Computed values

low-cristobalite SiO2 (101) facet terminated by single silanols at 4.9/nm², C atom (in a molecule with no bond to the surface; bonded to 2 H, C and Si) of intact adsorbed (3-aminopropyl)triethoxysilane, coverage 0.61 per nm²
functional: PBEsol ΔSCF on r2SCAN+rVV10 geometries
remark: not checked against measurements
core-level C 1s binding-energy shift (relative to C bonded to 2 H, C and Si in gaseous APTES): 0.31 eV